{"formula": "Ir", "sg": "Fm3̄m", "case": "random substitution of iridium by tin, 12.0 for every 100 atomic sites of the perfect crystal", "xc": "LDA on PBEsol geometries", "g(EF), electronic density of states per atom at the Fermi level [states/(eV atom)]": 0.89}
{"formula": "NbP", "sg": "I4₁md", "case": "free-standing (112) slab, 1.09 nm thick,, non-symmetric slab, 10 layers of atoms, niobium-terminated upper face decorated with ordered fluorine adatoms at an areal density of 3.4 nm⁻²", "xc": "PBEsol + non-self-consistent spin-orbit coupling on rescaled r²SCAN geometries", "remark": "functionals differ widely on its moments", "Fermi-level DOS normalized per conductor atom [states/(eV atom)]": 0.477}